First-principles data

With r2SCAN+SOC, we obtain for Ti2Nb3Ge3 (P63/mcm) a density of states within about 0.4 eV of the Fermi energy of 0.830 states/eV per atom. With DFT-PBEsol, we obtain for a Cu atom occupying a Co lattice site (CuCo) in CoPt₃ (Pm3̄m) (1 in 8) a density of states within about 0.4 eV of the Fermi energy of 1.246 states/eV per atom, a spin polarization around the Fermi energy of -41.12 %, a M_tot per cell of 19.24 μB and a maximum atom-resolved spin moment of 1.979 μB. Calculations on W on a lattice site (WAg) (site 1 of 2) in 4H-Ag (P6₃/mmc) (1 in 36) with DFT-HSE06 (remark: doubtful) yield a density of states within about 0.4 eV of the Fermi energy of 0.289 states/eV per atom. With DFT-r2SCAN, we obtain for Zr4NbC5 (R-3m) a density of states within about 0.4 eV of the Fermi energy of 0.213 states/eV per atom. Calculations on a Hf atom occupying a Sc lattice site (HfSc) in Sc₃Pd₂In₄ (P3) (1 in 9) with DFT-HSE06 yield a density of states within about 0.4 eV of the Fermi energy of 0.290 states/eV per atom. With HISS, we obtain for Lu₅Ir₂ (C2/c) a density of states within about 0.4 eV of the Fermi energy of 0.628 states/eV per atom. With DFT-r2SCAN, we obtain for Sb substituting for P (next to 3 Mo and 3 Ta) in TaNbMo4P6 (P-6m2) (1 in 18) a density of states within about 0.4 eV of the Fermi energy of 0.439 states/eV per atom. Calculations on Hf substituting for Ti (6-fold site) in Ti4C3Bi (P63/mmc) (12.5% Hf) with DFT-HSE06 yield a density of states within about 0.4 eV of the Fermi energy of 0.379 states/eV per atom. With DFT-HSE06, we obtain for Ru₄Pd₂Ni₂Si₇Ge (Cm) a density of states within about 0.4 eV of the Fermi energy of 0.196 states/eV per atom and an energy of mixing ΔE_mix (reference states: Ru₂PdNiGe₄ and Ru₂PdNiSi₄, both in space group Pm) of 7.431 meV per atom. Calculations on a Ni atom occupying a Pd lattice site (NiPd) in B20 PdAl (1 in 16) with r2SCAN+rVV10 yield a density of states within about 0.4 eV of the Fermi energy of 0.265 states/eV per atom. With WC, we obtain for KHg₄Bi₂As (P4/mmm) a density of states within about 0.4 eV of the Fermi energy of 0.399 states/eV per atom. With DFT-r2SCAN, we obtain for a neutral B interstitial in Mg3Ni4P4 (C2/m) (33-atom cell) a density of states within about 0.4 eV of the Fermi energy of 0.372 states/eV per atom. With rev-vdW-DF2, we obtain for a Cl atom occupying a S lattice site (ClS) (site 1 of 4) in W₃SnS₄Se₄ (Pm) (1 in 8) a density of states within about 0.4 eV of the Fermi energy of 0.278 states/eV per atom. Calculations on a Hf atom occupying a Ti lattice site (HfTi) (8-fold site) in Ti₅Si₃ (P6₃/mcm) (1 in 30) with DFT-PBEsol yield a density of states within about 0.4 eV of the Fermi energy of 0.700 states/eV per atom. Calculations on a Pd atom occupying a Mo lattice site (PdMo) in MoP₂ (Cmc2₁) (1 in 12) with DFT-PBEsol yield a density of states within about 0.4 eV of the Fermi energy of 0.223 states/eV per atom. With BEEF-vdW, we obtain for MnCu2Al Heusler alloy (Fm-3m) a density of states within about 0.4 eV of the Fermi energy of 0.376 states/eV per atom, a spin polarization around the Fermi energy of -13.58 % and a maximum atom-resolved spin moment of 3.519 μB. As measured, it has an ordered moment of 4 μB (Heusler, for Mn). With DFT-HSE06, we obtain for a neutral Sc-on-Ga antisite (ScGa) in Sc₃PtGa₂Al₃ (P6̄2m) (27-atom cell) (remark: doubtful: the average over energy may be far from the value at the Fermi level itself, and can even change the other way) a density of states within about 0.4 eV of the Fermi energy of 0.328 states/eV per atom. With DFT-HSE06, we obtain for a neutral O vacancy (site 2 of 4) in W2TiVO8 (Imm2) (36-atom cell) a density of states within about 0.4 eV of the Fermi energy of 0.097 states/eV per atom, a spin polarization around the Fermi energy of -14.50 %, a M_tot per cell of 3 μB and a maximum atom-resolved spin moment of 1.547 μB. With HSEsol, we obtain for a neutral S vacancy (VS) in Ti₂S₃ (P3̄1c) (40-atom cell) a density of states within about 0.4 eV of the Fermi energy of 0.398 states/eV per atom. Calculations on a neutral Nb vacancy (VNb) in Ta₂NbC₃ (P3̄m1) (48-atom cell) with r2SCAN+SOC yield a density of states within about 0.4 eV of the Fermi energy of 0.294 states/eV per atom. Calculations on a Fe atom occupying a Bi lattice site (FeBi) in Cu₂InBi₂Se₂O₄ (I4/mmm) (1 in 8) with rVV10 yield a density of states within about 0.4 eV of the Fermi energy of 0.282 states/eV per atom, a spin polarization around the Fermi energy of -6.83 %, a M_tot per cell of 3.081 μB and a maximum atom-resolved spin moment of 2.470 μB. With DFT-PBEsol, we obtain for neutral O in an interstitial position (Oᵢ) in SrAg₅ (F4̄3m) (24-atom cell) a density of states within about 0.4 eV of the Fermi energy of 0.351 states/eV per atom. Calculations on Rh₂Pt (P3̄m1) with TM yield a density of states within about 0.4 eV of the Fermi energy of 1.525 states/eV per atom. Calculations on a neutral Te vacancy in HfSbTe (C2/m) (30-atom cell) with DFT-r2SCAN yield a density of states within about 0.4 eV of the Fermi energy of 0.238 states/eV per atom.